{"formula": "otherwise Cl-passivated Si(001)-(2 × 1) surface", "case": "reaction SiH3Cl(g) → SiH2Cl* + H* (dissociative adsorption) at the two atoms of one dimer (bare Si and bare Si), lateral cell size 2.36 nm²", "xc": "r2SCAN+rVV10", "Si-Si distance at the transition state (a bond that the reaction forms) [Å]": 2.69, "TS bond length of the new H-Si bond [Å]": 1.58, "saddle-point distance R(Si···H) of the bond broken in the reaction [Å]": 1.76}